Computed values

DFT-HSE06 run on lanthanum scandium oxide (La3ScO6) [Cmc21, orthorhombic], N atom occupying an O lattice site (site 1 of 4), site fraction 1/24 finished: unit-cell parameter a = 9.406 Å, lattice constant b = 11.88 Å, length of lattice vector c = 5.831 Å, average distance from the dopant site to its nearest neighbor = 2.116 Å, relative variation of the volume per atom = 0.570 %
DFT-PBEsol run on AgInSeSO8 [Cm] finished: ΔH_f = -1.1 eV per atom